## gadolinia (space group Ia-3, No. 206), strontium incorporated on the gadolinium sublattice (site 1 of 2), 1 in 16
PBEsol results
total magnetic moment per cell: 104 μB
largest local magnetic moment (spin contribution): 6.829 μB

## Cd2Zn2Se3Te (space group Pm, No. 6), neutral antisite tellurium on the cadmium sublattice (site 3 of 4), 32-atom cell
HSE06 results
remark: doubtful
total magnetic moment per cell: 0.500 μB
largest local magnetic moment (spin contribution): 0.164 μB